Simulation summary

Compound	Symmetry	System	Method	Remark	Result
CaRh<sub>3</sub>GaGe	P-6m2	-	r²SCAN+D3(BJ)-ATM+SOC	doubtful	density of electronic states g(E) within roughly 0.2 eV on either side of the Fermi level 0.531 states/eV per atom
Ti<sub>4</sub>C<sub>3</sub>N	P4/mmm	-	vdW-DF-cx	-	density of electronic states g(E) within roughly 0.2 eV on either side of the Fermi level 0.245 states/eV per atom
YPd<sub>2</sub>Si<sub>2</sub>	I4/mmm	lattice fixed to that of ZrPd<sub>2</sub>Si<sub>2</sub>	LDA	-	density of electronic states g(E) within roughly 0.2 eV on either side of the Fermi level 0.536 states/eV per atom
Ba<sub>2</sub>Au	I4/mmm	-	HISS	-	density of electronic states g(E) within roughly 0.2 eV on either side of the Fermi level 0.793 states/eV per atom; mean Fermi speed 4.753 10⁵ m/s
Zr2TaN3	Immm	-	HISS	-	density of electronic states g(E) within roughly 0.2 eV on either side of the Fermi level 0.275 states/eV per atom
Ti<sub>3</sub>InSi<sub>2</sub>	P4/mmm	-	r²SCAN	-	density of electronic states g(E) within roughly 0.2 eV on either side of the Fermi level 0.580 states/eV per atom; Drude plasma energy ħω_p averaged over directions 3.954 eV; intraband plasma frequency ω<sub>p</sub> (E ∥ ab) 4.483 eV; intraband plasma frequency ω<sub>p</sub> (E ∥ c) 2.586 eV; ρ × λ (directional average) 13.94 10⁻¹⁶ Ω m²; ab-plane ρ × λ 10.79 10⁻¹⁶ Ω m²
TiSe2	P63mc	-0.8% biaxial strain in the (0001) plane	OFR2	-	density of electronic states g(E) within roughly 0.2 eV on either side of the Fermi level 0.300 states/eV per atom
ReTe<sub>2</sub>	P6<sub>3</sub>/mmc	-	LDA	-	density of electronic states g(E) within roughly 0.2 eV on either side of the Fermi level 0.924 states/eV per atom
ReMoS<sub>4</sub>	Amm2	-	rVV10	-	density of electronic states g(E) within roughly 0.2 eV on either side of the Fermi level 0.550 states/eV per atom
ZrAu<sub>2</sub>Al	P6<sub>3</sub>/mmc	-	r²SCAN	-	density of electronic states g(E) within roughly 0.2 eV on either side of the Fermi level 0.497 states/eV per atom
CuGe<sub>2</sub>P<sub>3</sub>	Imm2	-	PBEsol	-	density of electronic states g(E) within roughly 0.2 eV on either side of the Fermi level 0.083 states/eV per atom; modulus of rigidity (Hill average) 51.75 GPa; modulus of elasticity (Hill average) 129.9 GPa; Hill-averaged Poisson ratio 0.256; aggregate compressional wave velocity V<sub>P</sub> 5.986 km/s; transverse elastic wave velocity in the polycrystal 3.431 km/s
Mo<sub>6</sub>Sn<sub>2</sub>O	P-3m1	-	r²SCAN	-	density of electronic states g(E) within roughly 0.2 eV on either side of the Fermi level 0.603 states/eV per atom
Zr<sub>3</sub>S<sub>5</sub>Te	P3m1	+1.5% [11-20] uniaxial strain	MN12-SX	-	density of electronic states g(E) within roughly 0.2 eV on either side of the Fermi level 0.114 states/eV per atom
Ca<sub>2</sub>LaY	P4mm	-	LDA	-	density of electronic states g(E) within roughly 0.2 eV on either side of the Fermi level 1.264 states/eV per atom; mean Fermi speed 1.966 10⁵ m/s
YAlB	Cmcm	-	HSE06	-	density of electronic states g(E) within roughly 0.2 eV on either side of the Fermi level 0.431 states/eV per atom; modulus of rigidity (Hill average) 53.21 GPa; modulus of elasticity (Hill average) 131.8 GPa; Hill-averaged Poisson ratio 0.239; aggregate compressional wave velocity V<sub>P</sub> 6.222 km/s; transverse elastic wave velocity in the polycrystal 3.644 km/s
In<sub>4</sub>N<sub>2</sub>PAs	Pm	applied [010]–[001] shear of +6.75%	PBEsol	-	density of electronic states g(E) within roughly 0.2 eV on either side of the Fermi level 0.145 states/eV per atom; energy relative to the unstrained structure 8.491 meV atom⁻¹; σ<sub>shear</sub> 1.860 GPa